Calculated properties

Task: estimate the r²SCAN+rVV10 result for TlZnPuS3 [Cmcm].
Answer: electron effective mass along the c axis 2.1 m0, effective electron mass in the a direction 4.4 m0 and me* along b 29 m0

Q: What does DFT (r2SCAN) give for CdP6N12H4 [Cmce]?
A: The me* along b is 0.65 m0, the effective electron mass in the a direction is 0.85 m0 and the electron effective mass along the c axis is 4.7 m0.

Task: estimate the r²SCAN+rVV10 result for Ca2InAlSe5 [Cmc21].
Answer: electron effective mass along the c axis 0.52 m0, effective electron mass in the a direction 0.68 m0 and me* along b 0.85 m0

Q: What does DFT (r2SCAN) give for BiCdS2Cl [Pnma]?
A: The me* along b is 0.21 m0, the effective electron mass in the a direction is 0.52 m0 and the electron effective mass along the c axis is 3.3 m0.

Q: What does r²SCAN+U give for YCrTiO6 [Cc]?
A: The electron effective mass at 25° from [101] is 8.2 m0, the me* along b is 16 m0 and the electron effective mass at 11° from [10−1] is 24 m0.

Task: estimate the DFT (r2SCAN) result for NaBaZrF7 [Pnma].
Answer: me* along b 6.3 m0

Q: What does r²SCAN+U give for YVF5 [C2/c]?
A: The me* along b is 0.58 m0, the electron effective mass along the c axis is 0.62 m0 and the electron effective mass perpendicular to the bc plane is 0.75 m0.

Q: What does DFT (r2SCAN) give for BaCuBe2F8 [C2/m]?
A: The me* along b is 14 m0.